Computed values

[LDA on r2SCAN+rVV10 geometries] Pt(111)/w-AlN(0001)/Pt(111) capacitor in short circuit, 8 cation planes thick, fcc Pt strained to fit the film, single domain, with 1/3 O added for each outermost cation at its top interface, polarized toward the top interface (remark: not checked against measurements; an electrode reconstructed; an interface reacted): Ez in the film (+z along the out-of-plane polarization) = -7.0 MV/cm